At the r2SCAN level, double perovskite Ba2NiMoO6 in No. 225 shows a bulk modulus of 144 GPa.

According to r2SCAN, rhombohedral Zr4C3N(01-18) surface in No. 166 has a surface energy of 1.66 J/m2.

According to r²SCAN+rVV10, half-Heusler ScPdSb in No. 216 has a density of 7.19 g/cm³ and a cohesive energy of 4.96 eV/atom.

At the r2SCAN level, the (011) surface of MnOs in Pmma shows a work function of 4.59 eV.

At the r2SCAN level, tetragonal Fe5Sn7 in No. 107 shows a formation energy of 0.16 eV/atom.

At the derived from G0W0 from HSE06 level, Al2GeS in I-42d shows a widening of HSE06's gap by G0W0 of 0.35 eV.

According to r²SCAN+rVV10, orthorhombic SrPdSb in No. 62 has a formation energy of -0.99 eV/atom.

At the r2SCAN level, hexagonal ScRuGe in No. 189 shows a calculated band gap of 0.00 eV.